{"formula": "Ni5Zn4Ga", "sg": "P4/m", "case": "-1.2% uniaxial strain along [001]", "xc": "PBE", "atomic volume [Å³ per atom]": 12}
{"formula": "ordered Ge₀.₅Si₀.₅O₂", "sg": "P2", "xc": "SevenNet-l3i5+D3(BJ) (machine-learned potential)", "atomic volume [Å³ per atom]": 13}